* Sn4Te3S3Se2, isolated sheet: PET-OMAD-S (machine-learned potential) alloy formation energy referenced to the corresponding Sn2S3Se and Sn2Te3Se sheets 19.70 meV/atom